Compound & Case & Method & Remark & Distance between P and its 4 nearest Sb neighbours [Å] \\
\hline
GaSb & gallium-site phosphorus (P$_{Ga}$), neutral charge state & HSE & rough, as its electronic state depends on the k-points & 2.68 \\